DFT results

CuGaO(PO4) (space group C2/m) / DFT-r2SCAN / formation energy from the elements -1.9 eV atom⁻¹
HfZrPd (space group P4/mbm) / DFT-PBE / formation energy from the elements -0.5 eV atom⁻¹
U2SiB (space group Pmn21) / DFT-r2SCAN / formation energy from the elements -0.3 eV atom⁻¹
Li2Pt (space group Fm-3m) / DFT-PBE / formation energy from the elements -0.2 eV atom⁻¹
Rb2MgVF6 (space group Pmma) / DFT-r2SCAN / formation energy from the elements -3.2 eV atom⁻¹
BaPa2O6 (space group Immm) / DFT-r2SCAN / formation energy from the elements -3.7 eV atom⁻¹
Rb2TaBr6 (space group I4/mmm) / r²SCAN+rVV10 / formation energy from the elements -1.5 eV atom⁻¹
Na2MnRhP2 (space group P4/nmm) / DFT-r2SCAN / formation energy from the elements -0.7 eV atom⁻¹